| Formula | Symmetry | System | Theory | Remark | Result |
|---|---|---|---|---|---|
| NaUSe4 | R-3m | - | WC | - | mean density of states in a window of roughly ±0.2 eV centred on EF 1.058 states/eV per atom |
| Ca2TaTiO6 | R3 | lattice parameters set to Ca2TaPbO6 values | MS-PBEl | doubtful: the average over energy may be far from the value at the Fermi level itself, and can even change the other way | mean density of states in a window of roughly ±0.2 eV centred on EF 0.313 states/eV per atom |
| Mg2LuWO6 | R3 | - | r2SCAN+rVV10 | - | mean density of states in a window of roughly ±0.2 eV centred on EF 0.782 states/eV per atom |
| SrPdCu4 | P-6m2 | -1.5% biaxial strain parallel to (0001) | AM05 | doubtful: the k-mesh, or the interpolation on it, may be too coarse | mean density of states in a window of roughly ±0.2 eV centred on EF 0.285 states/eV per atom |
| Rh2Ga2Ge | P-3m1 | - | GGA-PBEsol | doubtful: the average over energy may be far from the value at the Fermi level itself, and can even change the other way | mean density of states in a window of roughly ±0.2 eV centred on EF 0.526 states/eV per atom |
| Zr3Ir2PdZnIn2 | Amm2 | - | GGA-PBEsol | - | mean density of states in a window of roughly ±0.2 eV centred on EF 0.571 states/eV per atom |
| VRu3 | P63/mmc | - | GGA-PBEsol | - | mean density of states in a window of roughly ±0.2 eV centred on EF 1.355 states/eV per atom |
| RbBiV2O6 | I-42m | - | GGA-PBEsol | - | mean density of states in a window of roughly ±0.2 eV centred on EF 0.400 states/eV per atom; near-EF spin polarization 1.96 %; max. atomic spin moment ms 0.306 μB |
| cubic SrMoO3 | Pm-3m | - | AM05 | - | mean density of states in a window of roughly ±0.2 eV centred on EF 0.355 states/eV per atom |
| Zr6AuBi2 | P-62m | - | rev-vdW-DF2 | - | mean density of states in a window of roughly ±0.2 eV centred on EF 0.702 states/eV per atom |
| Ba2Ni4In3Ga | P-4m2 | on the lattice of Ba2Pt4In3Ga | GGA-PBEsol | doubtful | mean density of states in a window of roughly ±0.2 eV centred on EF 0.824 states/eV per atom |
| Nb5Te2 | I4/mmm | +2% biaxial strain in the (001) plane, other dimensions held | vdW-DF-cx | - | mean density of states in a window of roughly ±0.2 eV centred on EF 0.872 states/eV per atom |
| AlRuNi2C | P4/mmm | - | r²SCAN | - | mean density of states in a window of roughly ±0.2 eV centred on EF 0.469 states/eV per atom; shear modulus (VRH average) 101.5 GPa; Young's modulus E in the Hill approximation 266.4 GPa; C11 377.3 GPa; C12 171.1 GPa; C13 130.6 GPa |
| UFe2P2 | P4/nmm | - | MS1 | - | mean density of states in a window of roughly ±0.2 eV centred on EF 0.848 states/eV per atom; near-EF spin polarization 38.56 %; max. atomic spin moment ms 0.267 μB |
| Ti3W | Immm | - | r²SCAN | - | mean density of states in a window of roughly ±0.2 eV centred on EF 1.246 states/eV per atom; average Fermi velocity 2.760 10⁵ m/s; shear modulus (VRH average) 51.52 GPa; Young's modulus E in the Hill approximation 137.7 GPa; Poisson's ratio (Voigt–Reuss–Hill average) 0.336; longitudinal acoustic velocity (polycrystalline average) 5.067 km/s |
| 1T-SiTe2 | - | ε_[1-100] = -1.2%, uniaxial | HSE06+D3(BJ) | doubtful: the k-mesh, or the interpolation on it, may be too coarse | mean density of states in a window of roughly ±0.2 eV centred on EF 0.313 states/eV per atom |